Calculated properties

At the DFT (r2SCAN) level, molybdenum impurity at the Σ5 (210)[001] symmetric tilt boundary in fcc rhodium (substitutional at Rh site, 1.24 solute atoms/nm²) shows a shortest Mo-Rh distance of 2.33 Å, a Bader charge of the Mo solute of 1.07 e and an expansion normal to the boundary, relative to the clean one of 0.00 Å.